TiRe2O6 (space group P-31m, No. 162) | HSE06 | calculated smallest direct band-gap energy Eg,dir: 0.15 eV | calculated band gap including spin-orbit coupling: 0.00 eV